DFT results

Q: What does PBEsol+D3(BJ) give for a 2D slab of BiBr$_{2}$Cl$_{2}$Li (Cmmm, #65) (N = 5 layers)?
A: The ionisation energy is 6.77 eV.

Q: What does PBE0@PBE give for the (10$\bar{1}$0) surface plane of indium aluminum oxide InAlO$_{3}$ (P6$_{3}$/mmc, #194) (slab thickness = 8.5 Å)?
A: The calculated energy gap is 3.72 eV.

Task: estimate the MACE-MPA-0+D3(BJ) (machine-learned potential) result for TlGaSeTe (R3m).
Answer: mean atomic volume 29.9 Å^3/atom

Q: What does LDA give for the sodium barium ruthenium oxide NaBa$_{3}$Ru$_{2}$O$_{9}$ (P6$_{3}$/mmc, #194) (remark: not the ground state; doubtful: the moment doesn't fit the electron count, so bands are partly filled on this k-mesh)?
A: The maximum site-projected spin moment is 0.826 μB.

Task: estimate the GGA-PBE result for the (11-20) surface of delafossite PdCoO2 (R-3m) (7.0 Å film).
Answer: near-Fermi-level density of states (DOS, window half-width ≈ 0.2 eV) 0.492 states/eV per atom

Task: estimate the RPBE result for the neutral $\mathrm{V_{O}}$ defect in calcium palladium oxide CaPd$_{3}$O$_{4}$ (Pm$\bar{3}$n, #223) (32-site supercell, all Δμ = 0 relative to the elemental phases) (remark: doubtful: it includes the strain energy of another functional's geometry).
Answer: formation enthalpy 2.41 eV

Task: estimate the GGA-PBE result for the $\mathrm{C_{N}}$ defect in tantalum niobium nitride Ta$_{2}$NbN$_{3}$ (P$\bar{6}$, #174) (1/18 substitution).
Answer: near-Fermi-level density of states (DOS, window half-width ≈ 0.4 eV) 0.107 states/eV per atom

Q: What does r²SCAN give for the $\mathrm{Ge_{In}}$ defect (site 3 of 3) in gallium indium arsenide Ga$_{2}$In$_{3}$As$_{5}$ (Cm, #8) (1/9 substitution) (remark: doubtful)?
A: The substitution energy E$_{sub}$ is 1.06 eV.

Q: What does GGA-PBEsol give for Au3Mg2Zn (P-3m1)?
A: The ΔE$_{f}$ is -0.48 eV per atom.

Task: estimate the MACE-MPA-0 (machine-learned potential) result for the neutral $\mathrm{Nb_{Pb}}$ defect in A15 Nb$_{3}$Pb (32-atom supercell, Pb-rich conditions).
Answer: formation enthalpy -0.94 eV

Task: estimate the LDA result for the neutral $\mathrm{V_{Ca}}$ defect in strontium calcium oxide Sr$_{2}$CaO$_{3}$ (P$\bar{3}$m1, #164) (biaxial ε$_{∥}$ = -2.4% in (0001) ({111} in cubic indices), 24 atoms/cell, μ$_{i}$ from the pure elements) (remark: doubtful: it includes the strain energy of another functional's geometry).
Answer: formation enthalpy 9.08 eV

Task: estimate the PET-OMat-S (machine-learned potential) result for the mercury zinc bismuth bromide HgZnBiBr (P3m1, #156).
Answer: mean atomic volume 35.5 Å^3/atom